Relaxed structures from a DFT study of one N2 molecule in amorphous GeSe

They can include metastable forms, forms that only their symmetry keeps from distorting, and reference structures, such as a clean host or a free molecule. Many lattices were held, and may come from another functional. Learned potentials proposed many of the starting structures, and made any amorphous part.

A cell of the film with one added N2 (52 Ge, 2 N and 52 Se atoms), relaxed in r2SCAN+rVV10:
106
Lattice="14.0335 0.3894 -0.0384 0.3853 14.0946 -0.0545 -0.0326 -0.0548 14.224" pbc="T T T"
Ge 6.056 0.73 -0.005
Ge 6.957 4.539 -0.032
Ge 8.608 1.054 0.111
Se 0.398 7.617 0.103
Se 12.155 5.136 0.255
Ge 0.405 5.298 0.433
Ge 4.152 7.999 0.982
Se 8.822 5.849 1.113
Se 8.356 11.883 1.097
Ge 4.3 11.892 1.202
Ge 2.977 2.193 1.257
Se 6.572 8.292 1.428
Ge 10.485 11.046 1.843
Ge 6.433 10.67 2.03
Se 4.871 0.789 2.205
Se 13.001 1.739 2.21
Se 0.334 10.439 2.282
Se 4.946 4.634 2.442
Se 8.198 2.014 2.459
Ge 9.392 4.089 2.55
Se 1.266 4.657 2.546
Ge 0.585 8.112 2.478
Se 10.486 8.926 2.934
Ge 1.31 1.341 3.112
Ge 2.945 7.777 3.072
Ge 11.743 3.496 3.239
Se 11.351 12.783 3.183
Se 2.08 13.124 3.42
Ge 5.908 2.67 3.662
Ge 7.733 7.894 3.731
Se 3.591 9.965 3.759
Ge 13.33 5.302 3.906
Ge 13.008 11.318 4.186
Ge 3.885 5.845 4.285
Se 7.25 10.417 4.351
Ge 13.364 7.733 4.46
Se 8.495 4.897 4.624
Se 11.272 2.171 5.144
Ge 11.565 9.407 5.147
Ge 0.748 12.429 5.298
Se 5.713 7.113 5.361
Ge 1.204 1.773 5.534
Ge 5.159 9.537 5.517
Se 7.074 14.115 5.46
Ge 9.358 3.209 6.046
Se 0.212 4.011 6.005
Se 1.178 7.513 6.048
Se 3.372 1.729 6.431
Ge 2.358 5.386 6.409
Se 2.241 11.095 6.586
Ge 9.664 11.399 6.554
Se 13.886 0.596 6.747
Ge 8.045 1.278 6.931
Ge 5.784 12.64 7.007
Se 10.418 13.927 6.978
Se 8.818 7.965 7.068
Se 6.431 4.859 7.811
N 12.287 7.22 7.852
Se 10.257 4.339 7.951
Ge 4.473 9.019 8.005
Ge 8.511 5.898 8.226
Se 13.294 10.842 8.201
Se 7.751 11.528 8.245
Ge 7.066 9.173 8.364
Ge 2.556 12.405 8.577
Ge 11.014 11.147 8.71
Ge 2.839 0.937 8.769
Ge 3.631 5.968 8.871
N 12.389 6.984 8.935
Se 5.603 14.085 9.119
Ge 7.105 1.514 9.248
Se 0.458 3.488 9.33
Ge 10.758 13.536 9.346
Se 4.194 10.842 9.588
Se 3.838 3.688 9.894
Ge 0.448 11.848 9.856
Ge 6.213 3.762 9.994
Se 1.582 6.868 10.24
Ge 12.975 14.137 10.191
Se 5.402 7.227 10.546
Ge 8.318 8.83 10.514
Se 8.857 6.371 10.596
Se 10.597 9.686 10.587
Se 8.662 0.471 10.723
Ge 13.537 2.248 10.684
Ge 0.283 5.076 11.13
Se 11.445 3.341 11.364
Ge 6.73 5.551 11.744
Ge 3.371 8.026 11.885
Ge 11.88 5.755 12.005
Se 0.687 10.773 11.958
Ge 3.429 0.104 12.102
Se 12.106 13.976 12.437
Ge 9.471 11.297 12.54
Se 7.784 9.427 12.686
Se 4.788 2.125 12.765
Se 8.502 3.025 13
Se 1.648 3.974 12.989
Ge 0.224 1.912 13.1
Se 5.519 12.686 13.251
Se 3.949 6.259 13.58
Ge 13.467 12.302 13.735
Ge 11.832 2.47 13.855
Se 11.478 10.468 13.963
Se 1.714 0.239 14.05
Se 3.514 9.925 14.071

A cell of the film with one added N2 (52 Ge, 2 N and 52 Se atoms), relaxed in r2SCAN+rVV10:
106
Lattice="14.0335 0.3894 -0.0384 0.3853 14.0946 -0.0545 -0.0326 -0.0548 14.224" pbc="T T T"
Ge 11.968 2.403 -0.035
Ge 7.201 4.993 0.128
Se 12.11 5.016 0.244
Se 0.459 7.544 0.183
Ge 0.36 5.212 0.399
Ge 3.943 7.873 0.79
Ge 3.365 2.225 0.928
Ge 4.364 11.884 0.947
Se 8.558 11.888 0.935
Se 6.362 8.094 1.299
Se 9.045 5.727 1.528
Se 5.503 4.334 1.714
Ge 6.466 10.509 1.785
Ge 10.65 11.053 1.883
Se 5.065 0.603 1.998
Se 8.47 1.781 2.342
Se 13.106 1.703 2.413
Se 0.429 10.42 2.393
Se 1.296 4.592 2.5
Ge 0.669 8.084 2.581
Ge 9.537 3.862 2.818
Se 10.586 8.945 2.947
Ge 1.566 1.378 3
Ge 3.049 7.677 3.091
Se 11.463 12.817 3.202
Ge 6.198 2.547 3.347
Ge 11.888 3.417 3.543
Se 3.735 9.934 3.494
Se 2.331 13.16 3.5
Ge 13.45 5.327 3.992
Se 7.37 10.426 4.069
Ge 4.206 5.722 4.283
Ge 13.115 11.375 4.288
Ge 7.768 7.824 4.413
Ge 13.339 7.778 4.504
Se 8.369 4.558 4.781
Ge 11.568 9.478 5.174
Ge 0.958 12.473 5.347
Ge 1.476 1.892 5.422
Se 11.48 2.223 5.539
Ge 5.164 9.939 5.454
Se 7.058 0.285 5.61
Se 5.533 7.368 5.613
Se 0.45 4.109 6.081
Se 3.672 2.186 6.237
Ge 2.399 5.74 6.21
Se 0.966 7.671 6.269
Ge 9.535 3.269 6.405
Ge 9.572 11.621 6.575
Se 2.298 10.998 6.669
Ge 5.76 13.017 6.745
Se 0.252 0.312 6.815
Se 8.653 8.181 6.933
Ge 8.256 1.362 7.339
Se 10.58 13.945 7.415
Se 6.574 4.629 7.661
Se 10.439 4.882 7.923
Se 13.095 11.024 7.924
Ge 8.389 6.033 8.211
Ge 4.438 9.009 8.215
Se 7.552 11.759 8.152
Ge 7 9.413 8.389
Ge 2.961 1.477 8.512
Ge 10.847 10.987 8.7
Ge 2.551 12.362 8.73
Ge 2.902 5.65 8.766
Se 5.123 0.21 9.041
Se 0.111 3.078 9.298
Ge 7.042 1.635 9.513
Se 4.613 7.03 9.706
Ge 0.343 11.608 9.765
Ge 10.581 13.245 9.756
Se 3.688 3.61 9.858
Se 0.946 6.594 9.929
Ge 6.201 4.078 10.124
Se 3.904 10.671 10.106
Se 10.808 9.179 10.229
Ge 8.443 8.934 10.358
Se 8.302 6.522 10.543
Ge 12.854 13.742 10.544
Ge 13.372 1.886 10.816
Se 8.374 0.224 10.994
Ge 13.932 5.156 10.95
Se 11.246 2.83 11.498
Ge 2.656 8.887 11.557
Se 0.247 9.996 11.579
Ge 11.511 5.254 11.906
Ge 3.391 0.075 12
Se 7.749 9.892 12.373
Se 4.751 2.087 12.738
Ge 9.605 11.527 12.765
Se 8.187 3.343 12.906
Se 1.507 3.915 12.875
Se 12.457 13.712 12.897
Ge 6.397 7.041 13.048
Se 5.539 12.625 12.996
Ge 0.201 1.759 13.163
Se 4.007 6.296 13.218
N 10.563 7.661 13.267
N 9.517 7.639 13.655
Ge 13.84 11.76 13.72
Se 3.277 9.905 13.944
Ge 6.169 0.572 14.015
Ge 8.723 1.217 14.008
Se 11.651 10.388 14.028
Se 1.809 0.19 14.066

A cell of the film with one added N2 (52 Ge, 2 N and 52 Se atoms), relaxed in r2SCAN+rVV10:
106
Lattice="14.0335 0.3894 -0.0384 0.3853 14.0946 -0.0545 -0.0326 -0.0548 14.224" pbc="T T T"
Ge 6.926 4.471 0.042
N 10.585 7.818 -0.003
Ge 6.074 0.724 0.067
Se 0.318 7.592 0.139
Ge 8.629 1.036 0.176
Se 12.124 5.018 0.19
Ge 0.346 5.266 0.439
Ge 4.2 7.983 1.022
Ge 4.3 11.87 1.236
Se 8.362 11.933 1.217
Ge 3 2.19 1.349
Se 8.676 5.772 1.353
Se 6.624 8.312 1.46
Ge 10.494 11.125 1.986
Ge 6.441 10.684 2.101
Se 4.885 0.749 2.272
Se 13.006 1.724 2.285
Se 0.325 10.421 2.349
Se 1.229 4.639 2.547
Se 4.887 4.553 2.521
Ge 0.584 8.087 2.508
Se 8.211 1.907 2.56
Ge 9.359 3.992 2.696
Ge 2.955 7.761 3.088
Se 10.471 8.989 3.063
Ge 1.32 1.312 3.185
Ge 11.743 3.473 3.322
Se 11.38 12.811 3.372
Se 2.097 13.095 3.483
Ge 5.913 2.614 3.758
Ge 7.755 7.881 3.774
Se 3.579 9.94 3.811
Ge 13.331 5.29 3.95
Ge 3.866 5.835 4.335
Ge 13.042 11.297 4.29
Se 7.221 10.416 4.426
Ge 13.374 7.719 4.505
Se 8.429 4.792 4.75
Se 11.322 2.189 5.27
Ge 11.602 9.395 5.257
Se 5.714 7.074 5.393
Ge 0.794 12.395 5.383
Ge 1.23 1.742 5.605
Ge 5.146 9.495 5.568
Se 7.128 14.168 5.562
Se 0.242 3.996 6.039
Se 1.158 7.495 6.123
Ge 9.426 3.225 6.209
Se 3.396 1.712 6.508
Ge 2.361 5.383 6.455
Ge 9.688 11.364 6.627
Se 2.294 11.074 6.667
Se 13.915 0.563 6.82
Ge 8.115 1.281 7.068
Se 8.812 7.976 7.115
Ge 5.809 12.678 7.066
Se 10.454 13.888 7.053
Se 6.48 4.83 7.898
Se 10.357 4.482 8.021
Ge 4.489 8.985 8.068
Ge 8.524 5.935 8.316
Se 13.31 10.719 8.292
Se 7.764 11.532 8.293
Ge 7.066 9.188 8.39
Ge 2.587 12.357 8.681
Ge 11.037 11.1 8.787
Ge 2.877 0.917 8.857
Ge 3.639 5.929 8.922
Se 5.641 14.069 9.211
Se 0.505 3.358 9.334
Ge 7.146 1.494 9.369
Ge 10.804 13.492 9.413
Se 4.234 10.802 9.67
Ge 0.48 11.725 9.935
Se 3.868 3.65 9.954
Ge 6.241 3.755 10.091
Ge 13.039 14.038 10.23
Se 1.546 6.791 10.251
Se 5.376 7.227 10.628
Ge 8.262 8.887 10.562
Ge 13.633 2.122 10.724
Se 8.816 6.414 10.68
Se 10.556 9.703 10.698
Se 8.694 0.389 10.815
Ge 0.3 4.959 11.115
Se 11.489 3.144 11.35
Ge 6.713 5.568 11.837
Ge 11.882 5.552 11.901
Ge 3.317 7.97 11.946
Se 0.678 10.679 12.057
Ge 3.454 0.107 12.166
Se 12.147 13.9 12.463
Se 7.589 9.69 12.62
Ge 9.467 11.395 12.591
Se 4.813 2.125 12.839
Se 1.646 3.935 13.034
Se 8.573 3.044 13.112
Ge 0.261 1.848 13.153
N 10.104 7.706 13.202
Se 5.542 12.688 13.307
Se 3.929 6.216 13.658
Ge 13.568 12.347 13.83
Ge 11.851 2.344 13.859
Se 1.763 0.206 14.119
Se 3.543 9.891 14.095
Se 11.52 10.669 14.104

A cell of the film with one added N2 (52 Ge, 2 N and 52 Se atoms), relaxed in r2SCAN+rVV10:
106
Lattice="14.0335 0.3894 -0.0384 0.3853 14.0946 -0.0545 -0.0326 -0.0548 14.224" pbc="T T T"
Ge 8.592 1.063 0.005
Se 0.357 7.607 -0.004
Se 12.113 5.115 0.151
Ge 0.36 5.288 0.327
Ge 4.146 7.994 0.869
Se 8.795 5.845 1.025
Se 8.341 11.883 0.983
Ge 4.282 11.878 1.108
Ge 2.964 2.204 1.166
Se 6.566 8.287 1.315
Ge 10.463 11.036 1.735
Ge 6.423 10.666 1.916
Se 4.855 0.791 2.111
Se 12.983 1.741 2.127
Se 0.318 10.436 2.175
Se 4.922 4.624 2.342
Se 8.181 2.007 2.36
Se 1.234 4.658 2.439
Ge 0.573 8.108 2.368
Ge 9.367 4.084 2.46
Se 10.469 8.919 2.834
Ge 1.296 1.346 3.022
Ge 2.935 7.78 2.955
Se 11.33 12.779 3.065
Ge 11.719 3.497 3.15
Se 2.062 13.126 3.32
Ge 5.896 2.669 3.571
Ge 7.72 7.889 3.623
Se 3.574 9.968 3.649
Ge 13.308 5.304 3.813
Ge 12.988 11.32 4.077
Ge 3.867 5.851 4.177
Se 7.237 10.415 4.236
Ge 13.353 7.74 4.354
Se 8.456 4.883 4.532
Ge 11.551 9.41 5.044
Se 11.247 2.171 5.055
Ge 0.729 12.426 5.194
Se 5.695 7.114 5.252
Ge 1.185 1.768 5.446
Ge 5.146 9.54 5.407
Se 7.041 14.106 5.363
Se 0.203 4.015 5.907
Se 1.164 7.521 5.944
Ge 9.323 3.194 5.952
Ge 2.346 5.396 6.302
Se 3.347 1.716 6.357
Ge 9.637 11.388 6.448
Se 2.218 11.084 6.48
Se 13.859 0.587 6.647
Ge 8.014 1.263 6.837
Ge 5.753 12.632 6.911
Se 10.389 13.915 6.88
Se 8.79 7.947 6.963
Se 6.385 4.851 7.714
N 12.261 7.147 7.702
Se 10.211 4.32 7.865
Ge 4.45 9.006 7.892
Ge 8.468 5.884 8.128
Se 13.261 10.826 8.086
Se 7.723 11.515 8.138
Ge 7.041 9.16 8.252
Ge 2.526 12.379 8.481
Ge 10.983 11.127 8.604
Ge 2.809 0.906 8.69
Ge 3.585 5.955 8.782
N 12.354 7.042 8.806
Se 5.577 14.067 9.029
Ge 7.073 1.506 9.154
Se 0.415 3.46 9.228
Ge 10.723 13.514 9.248
Se 4.165 10.818 9.487
Se 3.795 3.676 9.8
Ge 0.415 11.816 9.754
Ge 6.17 3.756 9.9
Se 1.529 6.845 10.142
Ge 12.942 14.107 10.093
Se 5.355 7.233 10.446
Ge 8.29 8.82 10.403
Se 8.81 6.361 10.496
Se 10.572 9.665 10.48
Se 8.629 0.453 10.627
Ge 13.512 2.215 10.588
Ge 0.229 5.05 11.025
Se 11.413 3.298 11.269
Ge 6.678 5.556 11.648
Ge 3.316 8.01 11.789
Se 0.647 10.729 11.85
Ge 11.826 5.718 11.898
Ge 3.408 0.114 12.016
Se 12.074 13.946 12.338
Ge 9.451 11.287 12.43
Se 7.744 9.436 12.567
Se 4.767 2.134 12.678
Se 8.471 3.035 12.895
Se 1.602 3.961 12.884
Ge 0.195 1.89 13.005
Se 5.497 12.694 13.155
Se 3.911 6.243 13.482
Ge 13.439 12.269 13.631
Ge 11.805 2.443 13.761
Se 11.451 10.443 13.857
Se 1.698 0.237 13.967
Se 3.508 9.919 13.957
Ge 6.007 0.679 14.125
Ge 6.895 4.486 14.096

A cell of the film with one added N2 (52 Ge, 2 N and 52 Se atoms), relaxed in r2SCAN+rVV10:
106
Lattice="14.1155 0.3093 -0.1191 0.3107 13.9028 0.3472 -0.1155 0.3459 13.9422" pbc="T T T"
Se 3.982 12.827 0.352
Se 11.233 13.699 0.404
Ge 12.935 8.296 0.469
Ge 11.001 2.115 0.576
Ge 9.529 7.225 0.585
Se 11.648 6.228 0.83
Se 6.937 0.656 1.007
Se 4.309 5.437 0.986
Se 0.346 10.885 0.97
Ge 13.256 2.298 1.521
Ge 5.578 11.318 1.503
Se 0.819 7.229 1.67
Ge 7.22 3.704 1.755
Se 9.399 9.276 1.825
Se 7.691 6.218 1.851
Se 0.212 4.049 2.062
Ge 3.88 9.554 2.15
Ge 9.485 2.781 2.345
Ge 11.688 9.488 2.267
Ge 9.834 12.754 2.303
Ge 1.743 13.475 2.274
Se 3.036 1.519 2.358
Ge 1.42 9.387 2.538
Ge 7.035 12.788 3.071
Se 13.613 0.85 3.429
Se 4.461 7.592 3.445
Se 11.773 11.584 3.37
Ge 5.598 2.829 3.521
Se 9.865 0.775 3.606
Se 10.727 4.376 3.604
Se 3.203 12.018 4.069
Ge 4.876 13.988 4.114
Se 12.39 8.139 4.228
Se 3.926 4.401 4.425
Ge 2.468 2.524 4.56
Se 7.151 9.894 4.63
Ge 0.32 9.188 4.816
Se 7.437 3.599 4.95
Ge 14.08 2.733 5.064
Ge 11.425 2.932 5.452
Ge 5.368 8.477 5.46
Ge 10.489 9.33 5.52
Ge 7.9 1.085 5.577
Se 8.954 7.011 5.726
Se 14.064 11.59 5.751
Se 3.868 1.035 6.012
Se 1.403 7.713 6.309
Ge 2.281 11.719 6.263
Se 12.05 5.057 6.735
Ge 6.68 6.728 6.726
Ge 7.532 10.732 6.814
Ge 6.119 4.216 6.925
Se 0.118 0.679 7.039
Ge 3.882 9.92 6.957
Se 9.318 12.344 6.952
Se 9.7 2.121 7.155
Se 5.461 11.708 7.438
Ge 9.998 5.951 7.644
Se 11.856 9.276 7.672
Se 6.537 0.646 7.949
N 3.766 6.532 7.9
Ge 2.697 13.63 7.912
Ge 8.447 4.034 7.953
N 3.674 5.425 8.018
Se 0.774 4.916 8.481
Ge 0.108 7.875 8.477
Ge 8.278 9.254 8.671
Se 6.563 7.62 8.992
Ge 10.374 7.961 9.075
Ge 13.771 1.991 9.21
Ge 12.693 4.416 9.203
Ge 8.439 12.978 9.159
Se 0.747 10.522 9.273
Ge 3.066 9.701 9.351
Ge 5.572 2.183 9.682
Ge 11.989 12.436 9.923
Se 7.664 3.726 10.219
Se 1.856 1.955 10.351
Se 8.099 10.935 10.386
Se 10.062 14.127 10.459
Ge 1.749 4.301 10.561
Se 2.407 7.774 10.635
Se 4.39 11.19 10.774
Se 13.587 14.024 10.955
Se 3.956 4.779 11.233
Ge 10.994 7.005 11.365
Ge 0.654 9.31 11.418
Se 6.339 14.134 11.546
Ge 12.441 9.066 11.928
Ge 2.783 12.768 11.978
Ge 8.67 2.58 12.124
Se 0.063 5.073 12.09
Se 11.843 11.354 12.172
Se 8.836 7.882 12.264
Ge 5.332 9.269 12.264
Se 10.783 3.632 12.444
Ge 8.724 13.883 12.745
Ge 1.759 10.763 13.074
Ge 5.001 1.3 13.253
Se 6.883 3.99 13.3
Ge 3.725 3.828 13.549
Ge 6.104 6.553 13.64
Se 0.337 1.538 13.725
Se 3.326 8.991 13.81
Se 6.768 10.592 13.807
Ge 1.203 3.862 13.882

A cell of the film with one added N2 (52 Ge, 2 N and 52 Se atoms), relaxed in r2SCAN+rVV10:
106
Lattice="14.1155 0.3093 -0.1191 0.3107 13.9028 0.3472 -0.1155 0.3459 13.9422" pbc="T T T"
Se 10.962 13.759 0.41
Ge 12.926 8.236 0.47
Ge 9.563 7.163 0.661
Ge 11.005 2.127 0.767
Se 4.253 5.165 0.9
Se 0.475 10.829 0.88
Se 11.678 6.183 0.968
Se 6.776 0.719 1.062
Se 0.907 7.137 1.412
Ge 5.434 11.512 1.429
Ge 13.301 2.191 1.653
Ge 7.324 3.68 1.874
Se 7.656 6.175 1.885
Se 9.451 9.234 1.863
Ge 3.898 9.621 2.065
Se 0.203 3.934 2.284
Ge 11.75 9.469 2.312
Ge 1.86 13.332 2.26
Se 2.931 1.567 2.385
Ge 1.481 9.254 2.397
Ge 9.787 12.657 2.398
Ge 9.515 2.707 2.578
Ge 6.875 12.81 3.115
Se 4.75 7.712 3.258
Se 11.895 11.633 3.252
Se 13.624 0.76 3.561
Ge 5.564 3.094 3.551
Ge 4.831 0.642 3.667
Se 9.677 0.662 3.76
Se 10.649 4.345 3.856
Se 3.266 11.869 3.894
Se 3.817 4.549 4.348
Se 12.476 8.092 4.281
Ge 2.413 2.614 4.57
Ge 0.509 8.982 4.704
Se 7.35 9.982 4.653
Ge 14.042 2.746 5.041
Se 7.254 3.579 5.173
Ge 5.502 8.582 5.332
Ge 11.388 2.928 5.714
Se 9.061 7.069 5.8
Ge 10.707 9.328 5.8
Se 14.187 11.259 5.81
Ge 7.684 1.05 5.94
Se 1.949 7.502 5.856
Se 3.924 1.191 5.973
Ge 2.323 11.714 6.059
N 11.93 13.248 6.351
Ge 6.689 6.837 6.692
Ge 3.924 9.958 6.775
Ge 7.522 10.75 6.883
Se 0.338 0.712 7.042
Ge 5.919 4.45 7.065
Se 12.123 4.974 7.114
Se 9.224 12.392 7.118
N 12.05 13.777 7.327
Se 9.506 2.223 7.37
Se 5.455 11.756 7.37
Se 2.283 4.785 7.724
Ge 9.983 5.973 7.752
Ge 2.876 13.558 7.773
Se 12.005 9.064 7.894
Ge 0.713 6.719 7.952
Ge 8.297 4.192 8.057
Se 6.388 0.668 8.265
Ge 8.202 9.267 8.752
Se 6.379 7.711 8.947
Ge 13.896 1.866 9.18
Ge 10.308 7.969 9.166
Ge 3.148 9.683 9.177
Ge 8.356 12.992 9.302
Ge 12.243 3.855 9.51
Se 1.032 10.959 9.527
Ge 5.485 2.689 9.79
Ge 1.953 4.129 9.952
Ge 11.837 12.352 10.066
Se 2.218 7.692 10.199
Se 1.993 1.807 10.252
Se 7.674 4.066 10.403
Se 8.137 10.924 10.5
Se 13.95 5.311 10.575
Se 10.009 14.124 10.582
Se 4.459 11.073 10.669
Se 13.558 13.973 10.974
Se 3.919 4.717 11.242
Ge 0.62 9.226 11.308
Ge 2.352 12.489 11.254
Se 5.57 0.817 11.414
Ge 10.967 7.009 11.386
Ge 12.382 9.065 11.937
Ge 8.633 2.729 12.218
Se 8.836 7.815 12.346
Ge 5.564 9.39 12.259
Se 11.769 11.326 12.322
Se 10.717 3.779 12.725
Ge 8.601 14.069 12.89
Ge 1.83 10.649 12.952
Ge 3.24 3.792 13.442
Ge 4.664 1.497 13.545
Se 6.78 3.916 13.451
Ge 6.094 6.424 13.614
Se 0.227 1.577 13.733
Ge 0.67 4.048 13.735
Se 3.494 9.001 13.674
Se 6.791 10.907 13.801
Se 3.682 13.26 14.197

A cell of the film with one added N2 (52 Ge, 2 N and 52 Se atoms), relaxed in r2SCAN+rVV10:
106
Lattice="14.1155 0.3093 -0.1191 0.3107 13.9028 0.3472 -0.1155 0.3459 13.9422" pbc="T T T"
Se 10.876 13.677 0.384
Ge 12.887 8.267 0.496
Ge 11.006 2.035 0.714
Ge 9.517 7.168 0.695
Se 4.169 5.069 0.89
Se 0.459 10.858 0.923
Se 11.648 6.195 0.954
Se 6.793 0.699 1.06
Ge 13.316 2.003 1.533
Se 0.848 7.168 1.506
Ge 5.452 11.499 1.454
Se 0.253 3.776 1.749
Ge 7.344 3.626 1.865
Se 7.613 6.136 1.894
Se 9.408 9.224 1.928
Ge 3.878 9.66 2.144
Ge 11.707 9.499 2.345
Ge 1.95 13.28 2.255
Se 2.935 1.569 2.389
Ge 9.731 12.646 2.429
Ge 9.558 2.676 2.548
Ge 1.452 9.288 2.45
Ge 6.867 12.814 3.144
Se 4.771 7.749 3.286
Se 11.849 11.671 3.266
Se 13.596 0.656 3.502
Ge 5.608 3.042 3.568
Ge 4.794 0.614 3.712
Se 9.721 0.652 3.767
Se 10.7 4.316 3.816
Se 3.377 11.821 3.992
Se 3.921 4.536 4.36
N 0.84 5.429 4.441
Se 12.453 8.235 4.364
N 13.881 5.533 4.546
Ge 2.387 2.662 4.566
Se 7.385 10.031 4.667
Ge 0.494 9.154 4.771
Ge 13.939 2.532 5.084
Se 7.311 3.568 5.167
Ge 5.52 8.646 5.351
Ge 11.372 2.925 5.719
Se 9.08 7.096 5.802
Se 14.152 11.469 5.806
Ge 7.732 1.04 5.924
Ge 10.692 9.389 5.899
Se 3.853 1.213 6.007
Se 2.025 7.833 6.002
Ge 2.342 11.758 6.118
Ge 6.704 6.872 6.673
Ge 3.935 9.998 6.816
Ge 7.605 10.843 6.879
Ge 5.924 4.463 7.013
Se 0.094 0.513 7.057
Se 12.094 4.976 7.111
Se 9.378 12.468 7.132
Se 9.546 2.212 7.369
Se 5.523 11.806 7.407
Se 2.35 4.936 7.699
Ge 9.963 5.98 7.758
Ge 2.782 13.6 7.807
Se 12.038 9.035 7.95
Ge 8.295 4.18 8.048
Ge 0.772 6.855 8.088
Se 6.435 0.707 8.243
Ge 8.245 9.317 8.738
Se 6.414 7.764 8.925
Ge 13.794 1.918 9.133
Ge 10.306 7.963 9.198
Ge 3.182 9.732 9.226
Ge 8.405 13.037 9.289
Ge 12.21 3.95 9.498
Se 1.043 10.967 9.572
Ge 5.491 2.704 9.758
Ge 1.95 4.205 9.884
Ge 11.872 12.417 9.957
Se 1.898 1.882 10.173
Se 2.29 7.726 10.275
Se 7.677 4.069 10.396
Se 13.946 5.488 10.42
Se 8.158 10.968 10.487
Se 10.027 14.146 10.61
Se 4.477 11.126 10.729
Se 13.519 14.032 10.942
Se 3.913 4.683 11.233
Ge 2.369 12.507 11.314
Se 5.535 0.814 11.366
Ge 10.921 7.002 11.436
Ge 0.627 9.234 11.35
Ge 12.383 9.056 11.932
Ge 8.62 2.703 12.197
Se 11.87 11.356 12.216
Ge 5.521 9.386 12.299
Se 8.8 7.849 12.378
Se 10.738 3.71 12.691
Ge 8.554 14.044 12.865
Ge 1.813 10.664 12.997
Ge 0.639 3.503 13.306
Ge 3.229 3.679 13.4
Se 6.781 3.897 13.443
Ge 4.707 1.486 13.523
Ge 6.012 6.383 13.637
Se 3.469 9.02 13.735
Se 0.246 1.058 13.75
Se 6.795 10.871 13.832
Se 3.72 13.248 14.197

A cell of the film with one added N2 (52 Ge, 2 N and 52 Se atoms), relaxed in r2SCAN+rVV10:
106
Lattice="14.1155 0.3093 -0.1191 0.3107 13.9028 0.3472 -0.1155 0.3459 13.9422" pbc="T T T"
Ge 12.967 8.287 0.436
Se 4.027 12.783 0.373
Se 11.269 13.677 0.432
Ge 11.021 2.089 0.615
Ge 9.569 7.196 0.576
Se 4.359 5.307 0.816
Se 11.697 6.211 0.806
Se 0.383 10.874 0.989
Se 7.095 0.57 1.087
Ge 5.627 11.292 1.539
Ge 13.262 2.292 1.576
Se 0.867 7.212 1.603
Ge 7.226 3.637 1.736
Se 7.672 6.17 1.732
Se 9.452 9.195 1.898
Ge 3.913 9.523 2.131
Se 0.215 4.017 2.224
Ge 1.719 13.467 2.168
Se 3.086 1.447 2.281
Ge 11.751 9.447 2.279
Ge 9.862 12.713 2.339
Ge 9.486 2.739 2.362
Ge 1.46 9.342 2.537
Ge 7.042 12.746 3.169
Se 13.628 0.789 3.434
Se 4.453 7.55 3.423
Se 11.837 11.538 3.388
Ge 5.595 2.779 3.494
Se 10.695 4.363 3.616
Se 9.849 0.751 3.665
Se 3.103 11.937 4.023
Ge 4.783 13.794 4.051
Se 12.457 8.091 4.245
Se 3.914 4.385 4.273
Ge 2.466 2.5 4.43
Se 7.129 9.852 4.61
Se 7.399 3.625 4.943
Ge 0.396 9.118 4.853
Ge 14.09 2.698 5.03
Ge 11.407 2.907 5.442
Ge 5.328 8.457 5.441
Ge 10.524 9.317 5.487
Ge 7.845 1.115 5.567
Se 8.882 7.034 5.716
Se 14.076 11.517 5.779
Se 3.899 0.965 5.855
Ge 2.269 11.719 6.272
Se 1.507 7.688 6.401
Se 11.99 5.035 6.743
Ge 6.599 6.714 6.733
Ge 7.521 10.707 6.791
Ge 6.093 4.222 6.942
Ge 3.876 9.936 6.947
Se 9.286 12.339 6.933
Se 0.127 0.68 7.054
Se 9.664 2.122 7.145
Se 5.469 11.734 7.37
N 2.744 3.265 7.5
N 3.199 4.281 7.578
Ge 9.931 5.959 7.605
Se 11.821 9.245 7.667
Ge 8.418 4.033 7.948
Ge 2.733 13.661 7.876
Se 6.481 0.656 8.018
Ge 0.173 7.988 8.565
Se 0.443 5.199 8.699
Ge 8.201 9.219 8.666
Se 6.419 7.633 8.977
Ge 10.322 7.945 9.056
Ge 8.406 12.959 9.133
Ge 13.7 2.052 9.184
Ge 12.432 4.369 9.212
Ge 3.102 9.847 9.354
Se 0.85 10.794 9.352
Ge 5.608 2.243 9.743
Ge 11.987 12.472 9.935
Se 7.728 3.769 10.243
Se 1.714 2.123 10.413
Se 8.132 10.914 10.373
Se 10.029 14.118 10.418
Se 2.396 7.903 10.57
Ge 1.579 4.473 10.656
Se 4.49 11.258 10.795
Se 3.849 5.009 10.967
Se 13.484 14.146 10.99
Ge 11.047 7.045 11.329
Ge 0.661 9.442 11.404
Se 6.304 14.261 11.685
Ge 12.463 9.125 11.899
Ge 2.856 12.799 11.997
Ge 8.726 2.557 12.123
Se 11.809 11.393 12.187
Se 0.018 5.181 12.318
Se 8.906 7.923 12.256
Ge 5.407 9.314 12.267
Se 10.796 3.661 12.517
Ge 8.774 13.876 12.76
Ge 1.806 10.796 13.093
Ge 3.698 3.853 13.228
Se 6.871 3.851 13.275
Ge 5.062 1.348 13.455
Ge 6.169 6.443 13.479
Se 0.326 1.582 13.748
Se 3.38 9.003 13.773
Se 6.842 10.584 13.852
Ge 1.245 3.905 14.008
